Computed values

We ran PBEsol on pyrite-type ruthenium disulphide (remark: without LO-TO splitting) and found that its top zone-centre optical mode is 439 1/cm.